Calculated properties

Ag2Cu3 (R-3m), +2.25% shear strain between [1-100] and [0001]
functional: GGA-PBEsol
calculated energy band gap: 0.00 eV

ordered ScIn0.5Al0.5O3 (R3, rhombohedral), R3 order with 46% unlike pairs
functional: SCAN
remark: doubtful: it includes the strain energy of another functional's geometry
relative energy vs. the R3 ordering with 54% heteroatomic pairs: 9.131 meV/atom

ordered Hf0.5Zr0.5GeO4 (C2/m, monoclinic), +0.5% uniaxial strain along [010]
functional: GGA-PBEsol
calculated smallest valence-to-conduction band gap at the same k-point: 1.306 eV

CuNiRh2 (Cm, monoclinic), -0.75% uniaxial strain along [100]
functional: PET-OMat-S (machine-learned potential)
atomic volume: 12.8 Å^3/atom